## AgMnF3 (Pm-3m)
SCAN results
volume: 14 Å³/atom